First-principles data

formula  case  functional  remark  surface deformation energy [eV]  E_def(adsorbate) [eV]  E_int between the deformed adsorbate and surface [eV]  dispersion component of the adsorption energy from the nonlocal correlation functional [eV]  adsorption-induced change in zero-point energy [eV]  largest harmonic wavenumber of the adsorbed species [1/cm]
AlCl3 adsorbed on bare β-Mo2N(001)  coverage 0.69 per nm², intact  r2SCAN+rVV10  the surface is metastable, as it has a lower form  0.40  1.86  -5.58  -0.55  0.02  467